{"compound": "(001)-oriented Hf4PdCu surface", "space_group": "Cmmm, orthorhombic", "method": "DFT-r2SCAN", "γ_surf [J m⁻²]": 2.01}
{"compound": "Ti6Pd7Al16", "space_group": "Fm-3m", "system": "(111) surface", "method": "DFT-r2SCAN", "γ_surf [J m⁻²]": 1.58}
{"compound": "(103)-oriented Ti3C2N surface", "space_group": "Immm, orthorhombic", "method": "DFT-PBEsol", "γ_surf [J m⁻²]": 1.69}
{"compound": "(111)-oriented HfSiP surface", "space_group": "P4/nmm, tetragonal", "method": "r²SCAN+rVV10", "γ_surf [J m⁻²]": 1.68}
{"compound": "(221)-oriented Ta2WB2 surface", "space_group": "P4/mbm, tetragonal", "method": "DFT-r2SCAN", "γ_surf [J m⁻²]": 3.74}
{"compound": "(310)-oriented ordered ZnSnAs1.5P0.5 surface", "space_group": "C2, monoclinic", "method": "DFT-r2SCAN", "γ_surf [J m⁻²]": 0.78}
{"compound": "(210)-oriented PaB12 surface", "space_group": "Fm-3m, cubic", "method": "r²SCAN+rVV10", "γ_surf [J m⁻²]": 3.40}
{"compound": "(0001)-oriented hexagonal GeSb4Te7 surface", "method": "DFT-r2SCAN", "γ_surf [J m⁻²]": 0.05}
{"compound": "(510)-oriented ordered Mg0.4Cd0.2Zn0.4S surface", "space_group": "Cm, monoclinic", "method": "DFT-r2SCAN", "γ_surf [J m⁻²]": 0.52}
{"compound": "(10-12)-oriented CdSe surface", "space_group": "P6_3mc, hexagonal", "method": "r²SCAN+rVV10", "remark": "may be polar", "γ_surf [J m⁻²]": 0.78}
{"compound": "(11-2)-oriented AlCl3 surface", "space_group": "C2/m, monoclinic", "method": "DFT-r2SCAN", "γ_surf [J m⁻²]": 0.08}
{"compound": "(11-1)-oriented SnIr2O6 surface", "space_group": "C2/m, monoclinic", "method": "r²SCAN+rVV10", "γ_surf [J m⁻²]": 1.87}
{"compound": "(0001)-oriented Rb2In4O7 surface", "space_group": "P-31m, trigonal", "method": "DFT-r2SCAN", "γ_surf [J m⁻²]": 0.88}
{"compound": "(310)-oriented Zr2ZnGa2 surface", "space_group": "P4/mbm, tetragonal", "method": "DFT-r2SCAN", "γ_surf [J m⁻²]": 1.63}
{"compound": "Fe4Ni3", "space_group": "P-1", "system": "(-211) surface", "method": "DFT-r2SCAN", "γ_surf [J m⁻²]": 2.29}
{"compound": "(101)-oriented Sc3Ag4Al4 surface", "space_group": "Immm, orthorhombic", "method": "DFT (LDA)", "γ_surf [J m⁻²]": 1.46}
{"compound": "(70-71)-oriented W6Mo surface", "space_group": "R-3, rhombohedral", "method": "DFT-r2SCAN", "γ_surf [J m⁻²]": 3.63}
{"compound": "Bi2Au4O5", "space_group": "Pnna", "system": "(001) surface", "method": "DFT-r2SCAN", "γ_surf [J m⁻²]": 0.52}
{"compound": "BiSb15Br48", "space_group": "Cm", "system": "(100) surface", "method": "r²SCAN+rVV10", "γ_surf [J m⁻²]": 0.15}
{"compound": "(1-10)-oriented Zn12ZrGe5O24 surface", "space_group": "P1, triclinic", "method": "DFT-r2SCAN", "γ_surf [J m⁻²]": 1.09}
{"compound": "ZnBe3Se4", "space_group": "P-43m", "system": "(331) surface", "method": "DFT-r2SCAN", "γ_surf [J m⁻²]": 0.70}
{"compound": "(001)-oriented Ba2CuO2I surface", "space_group": "P2_1/m, monoclinic", "method": "DFT-r2SCAN", "γ_surf [J m⁻²]": 0.32}
{"compound": "ThGe2", "space_group": "Cmcm", "system": "(130) surface", "method": "DFT-r2SCAN", "γ_surf [J m⁻²]": 0.98}
{"compound": "YNiO3", "space_group": "Pnma", "system": "(001) surface", "method": "DFT-r2SCAN", "γ_surf [J m⁻²]": 1.56}